Calculated properties

HSE06 run on BiO2 (bismuth dioxide) in C2/c, -0.8% uniaxial strain parallel to [100] finished: lowest ω_opt(Γ) (< 0 if imaginary) = 59.01 cm-1
PBEsol run on SnPbTi2O6 in I4mm (remark: doubtful) finished: CBM effective mass = 0.91 m_e